Simulation summary

formula & case & functional & shortest adsorbate–surface C–Mo distance [Å] & largest Δr(C–C) upon adsorption [Å] & largest C-H bond length change upon adsorption [Å] \\
\hline
3-hexyne adsorbed on bare Mo(110) & associative (non-dissociative) adsorption at 0.89 nm⁻² & r2SCAN+rVV10 & 2.14 & 0.206 & 0.025 \\